DFT results

With r2SCAN+rVV10 shifted to the HSE06 gap, we obtain for C2H3AgN6O2 (space group P2_1/c) a lowest photon energy with direct absorption coefficient α_dir ≥ 1 μm⁻¹ of 3.90 eV, a calculated onset energy in excess of the band gap Eg of 0.10 eV, a lowest photon energy with direct absorption coefficient α_dir ≥ 10 μm⁻¹ of 4.04 eV, a direct optical absorption coefficient α at λ = 589 nm of 0.00 per μm and an ideal solar cell efficiency for a 0.5 μm thick absorber with direct absorption only of 0.1 %.
With r2SCAN meta-GGA, we obtain for SrFe2P2 (space group I4/mmm) a highest spin moment in any atom-centred sphere of 2.43 μ_B.
Calculations on CsSrLaBr6 (space group P-31c) with r2SCAN + spin-orbit coupling yield a valence-band spin-splitting energy of 0.00 meV, a spin-splitting parameter α of the valence band of 0.00 eV Å, a spin-orbit-induced spin splitting in the conduction band of 0.00 meV and a conduction-band spin-splitting coefficient α of 0.00 eV Å.
With r2SCAN meta-GGA, we obtain for Pt2FeGa (space group I4/mmm) a D(EF) with spin-orbit interaction of 0.36 per eV per atom.
Calculations on KCeCdBr6 (space group P-31c) with HSE06 hybrid DFT yield a calculated bandgap of 4.25 eV.
With r2SCAN meta-GGA, we obtain for Ba2IrGa3 (space group P6_3/mmc) a C_abs/V of a small sphere in water (400–700 nm) of 18 μm²/μm³ and a C_abs/V of a small sphere in water (700–1350 nm) of 7.4 μm²/μm³.
Calculations on Mg4Pd2Zn3 (space group P-3m1) with r2SCAN meta-GGA yield a free-carrier plasma frequency of 7.08 eV, a r.m.s. Fermi speed of 10.7 ×10⁵ m/s, an electrical resistivity times electron MFP of 10.8 ×10⁻¹⁶ Ω m², a lowest free-carrier plasma energy of 6.28 eV, a maximum plasma frequency of 7.44 eV and a product of bulk resistivity and mean free path (ρ0λ) along the optimal axis of 9.95 ×10⁻¹⁶ Ω m².
Calculations on Mg2Pd5Pt (space group Pbam) with r2SCAN meta-GGA yield a calculated bandgap of 0.00 eV.